{"compound": "Al3Ga3S6TeSe2", "space_group": "Cm", "system": "+3% biaxial strain in the (001) plane", "method": "TASK", "orientationally averaged effective hole mass (harmonic average) [m₀]": 0.938}